r²SCAN+rVV10 run on monoclinic B3N4Sb in #12 finished: density of states within about 0.4 eV of the Fermi level = 0.083 states/eV per atom